Formula & Case & Theory & Remark & Minimum energy thermochemically required for the reaction at 0 K [eV] \\
\hline
gas-phase dissociative electron attachment e⁻ + LaMe → La + CH3⁻ & - & B2GP-PLYP-D3(BJ)//ωB97X-D3(BJ) & not checked against measurements; spin-contaminated; an atom's spin-orbit lowering may be too small & 2.71 \\
the gas-phase dissociative electron attachment e⁻ + Sn(NH2)2 → Sn(NH2)⁻ + NH2 & - & CCSD(T)//ωB97X-D3(BJ) & not checked against measurements & 2.63 \\
dissociative (e,2e) reaction of gas-phase PdBr leading to Br⁺ and atomic Pd & - & r2SCAN-D4//ωB97X-D3(BJ) & not checked against measurements; includes a large, rough spin-orbit shift & 14.62 \\
gas-phase electron-impact dissociative ionization TaOCl$_3$ + e⁻ → Cl⁺ + TaOCl$_2$ + 2e⁻ & - & r2SCAN-D4//ωB97X-D3(BJ) & not checked against measurements & 17.96 \\
gas-phase dissociative ionization e⁻ + CoCp(CO)2 → Co(CO)2⁺ + Cp + 2 e⁻ & - & ωB97M-V//ωB97X-D3(BJ) & not checked against measurements; unsure, as CCSD(T) disagrees & 9.99 \\
reaction C$_2$F$_3$Br(g) + e⁻ → CFBr(g) + CF$_2$⁻(g) & parent molecule: bromotrifluoroethylene & B2GP-PLYP-D3(BJ)//ωB97X-D3(BJ) & not checked against measurements & 3.43 \\
gas-phase dissociative ionization e⁻ + SbHMe → SbMe + H⁺ + 2 e⁻ & - & CCSD(T)//ωB97X-D3(BJ) & not checked against measurements & 16.18 \\
gas-phase dissociative electron attachment e⁻ + Al(nPr)Cl → AlCl + nPr⁻ & - & PBE0-D3(BJ)//ωB97X-D3(BJ) & not checked against measurements & 1.56 \\
gas-phase ion-pair formation e⁻ + BMeBr2 → BBr2⁺ + CH3⁻ + e⁻ & - & r2SCAN-D4//ωB97X-D3(BJ) & not checked against measurements & 11.49 \\
the gas-phase dissociative ionization e⁻ + InH2(OMe) → InH(OMe)⁺ + H + 2 e⁻ & - & CCSD(T)//ωB97X-D3(BJ) & not checked against measurements & 9.94 \\
gas-phase dissociative electron attachment e⁻ + InCl(OEt) → InCl + OEt⁻ & - & CCSD(T)//ωB97X-D3(BJ) & not checked against measurements & -0.60 \\
gas-phase dissociative electron attachment e⁻ + Ta(OEt) → Ta + OEt⁻ & - & PBE0-D3(BJ)//ωB97X-D3(BJ) & not checked against measurements; includes a large, rough spin-orbit shift; an atom's spin-orbit lowering may be too small & 2.80 \\
electron-impact dissociative attachment of HfCl$_3$Br gas forming HfCl$_3$ and Br⁻ & - & r2SCAN-D4//ωB97X-D3(BJ) & not checked against measurements & 1.25 \\
the gas-phase dissociative electron attachment e⁻ + SiH2(NsBu2) → SiH2 + NsBu2⁻ & - & ωB97M-V//ωB97X-D3(BJ) & not checked against measurements & 1.94 \\
the gas-phase dissociative ionization e⁻ + AlFBr2 → AlFBr + Br⁺ + 2 e⁻ & - & CCSD(T)//ωB97X-D3(BJ) & not checked against measurements & 15.92 \\
gas-phase dissociative ionization e⁻ + Mo(iPrCp)H → MoH + iPrCp⁺ (rearranged) + 2 e⁻ & - & ωB97M-V//ωB97X-D3(BJ) & not checked against measurements; a ground state's spin is unsure & 10.17 \\